DFT results

compound & space group & case & method & remark & result & experiment \\
\hline
AuNaCs2F6 & No. 139 & point defect Cl_{F} (6-fold site), sublattice concentration 1/18 & DD-RSH-CAM & - & calculated energy of the lowest unoccupied state relative to the highest occupied state 6.178 eV & - \\
Cu4Pt3Co & No. 2 & - & PBEsol & - & net magnetic moment μ 0.23 μ_B/atom & - \\
BiSn3Cu4 & No. 25 & point defect Pb_{Bi}, sublattice concentration 1/4 & r2SCAN & - & DOS near EF (about ±0.4 eV) 0.338 states/eV per atom & - \\
PtRhLa4Te2 & No. 10 & point defect Rh_{Te}^{0} (site 1 of 2), calculated in a cell of 32 atoms & PBEsol & - & DOS near EF (about ±0.4 eV) 0.605 states/eV per atom & - \\
Ta2Nb3Ti3C6 & No. 6 & - & rev-vdW-DF2 & doubtful: it includes the strain energy of another functional's geometry & ΔH_mix relative to Ti3TaC3 (Cmcm) and Nb3TaC3 (Cmcm) -11.00 meV per atom & - \\
ZrSiO4 & No. 141 & vanadium on the silicon site, sublattice concentration 1/8 & r2SCAN & - & calculated max. energy gap near EF 2.920 eV; calculated energy of the lowest unoccupied state relative to the highest occupied state 0.359 eV & undoped ZrSiO4 (body-centred tetragonal, I41/amd): band gap = 6.5 eV (approximate) \\
Zn8Cu4Ag & No. 12 & point defect Ag_{Cu}^{0}, 26-atom host supercell, chemical potentials taken from the elemental phases & PBEsol & - & E_f 0.57 eV & - \\
ZnCu4Ni4 & No. 139 & (001) slab, thickness t = 7.1 Å & vdW-DF3-opt1 & - & DOS near EF (about ±0.2 eV) 1.073 states/eV per atom & - \\
RbNaMg2Bi2 & P4mm & - & r2SCAN & - & C44 6.42 GPa; ν_VRH 0.248; longitudinal wave speed cL in a polycrystal 2.567 km s⁻¹; vt (polycrystal) 1.486 km s⁻¹; ΘD (elastic) 151.8 K & - \\
ZnLaC & No. 12 & point defect Mg_{Zn}, sublattice concentration 1/8 & r²SCAN+SOC & - & DOS near EF (about ±0.4 eV) 0.648 states/eV per atom & - \\
Sn2La2Sr & No. 127 & - & MACE-MPA-0 (machine-learned potential) & - & VRH shear modulus G 18.16 GPa; Hill Young's modulus EH 46.77 GPa; C11 74.69 GPa; C12 18.69 GPa; C13 26.72 GPa; C33 43.66 GPa & - \\
monoclinic ZrO2 & - & point defect W_{Zr}, sublattice concentration 1/8 & AM05 & doubtful: differences from other cells or methods may come from unequal k-meshes, smearings or other settings & largest single-site spin moment (m_max) 1.511 μB & - \\
Sn5Ge3Si4 & No. 156 & - & LDA & doubtful: it includes the strain energy of another functional's geometry & E_f 0.14 eV per atom & - \\
Pd9Sn2Bi & P4/mmm & - & BEEF-vdW & - & DOS near EF (about ±0.4 eV) 0.374 states/eV per atom & - \\
Pb5Se4Te & No. 71 & (100) slab, thickness t = 8.7 Å & HSE06 & - & calculated Eg 1.34 eV & - \\
Rh2Mg2Sr & No. 127 & - & r2SCAN & - & lattice parameter a 7.797 angstrom; unit cell dimension c 3.099 angstrom; calculated density 6.030 g/cm^3; average nearest-neighbor distance 2.785 angstrom; closest atom–atom distance 2.745 angstrom & - \\
Sn6Ta6La & No. 191 & - & HSE06 & - & DOS near EF (about ±0.4 eV) 0.259 states/eV per atom & - \\
Ni3Fe3Mn2 & No. 99 & - & r2SCAN & - & DOS near EF (about ±0.4 eV) 0.629 states/eV per atom; spin polarisation near the Fermi level -48.65 %; largest single-site spin moment (m_max) 3.648 μB & - \\
V2TiHfN4 & No. 160 & (11-20) slab, thickness t = 4.5 Å & MGGAC & - & electron work function 3.47 eV & - \\
rock-salt ZnS & Fm-3m & - & HSE06 & - & calculated Eg 0.71 eV & ZnS (phase not stated): band gap = 3.66 eV (direct, bulk) \\
Pd3Mo2 & No. 139 & - & PET-OMat-S (machine-learned potential) & - & lowest zone-centre optic mode frequency (negative when imaginary) 84.89 cm^-1 & - \\
Fr4OCl2 & No. 139 & point defect P_{O}, sublattice concentration 1/5 & HSE06 & doubtful & calculated max. energy gap near EF 0.484 eV; calculated energy of the lowest unoccupied state relative to the highest occupied state 0.484 eV; net spin magnetisation per cell 1 μB & - \\
ThRb2Cl2I4 & No. 12 & point defect V_{Rb}^{0}, 36-atom host supercell, chemical potentials taken from the elemental phases & r²SCAN+rVV10 & doubtful: it includes the strain energy of another functional's geometry & E_f 4.87 eV & - \\
SbSe2 & No. 166 & - & r²SCAN+D3(BJ) & - & E_f -0.18 eV per atom & - \\